crystal  space group  theory  remark  result
Al3GaN2P2  Cmm2  r2SCAN  -  formation energy from the elements -0.74 eV/atom
ScPt2Ga  P63/mmc  HSE06  without LO-TO splitting  highest optical phonon frequency at Γ 218 cm^-1